DFT results

PBEsol on HSE06 geometries run on c-BN, antisite boron on the nitrogen sublattice, charge +1, spin 1/2, about Cs symmetry, nucleus: B with 3 B at 1.60 to 1.73 Å, part of the defect and with the most spin (remark: the ground state is unsure) finished: a_iso(¹¹B) = 12.3 MHz, dipolar hyperfine coupling T of ¹¹B (A∥ = a_iso + 2T) = 31.8 MHz, Voronoi atomic spin population ρ = 0.327 electrons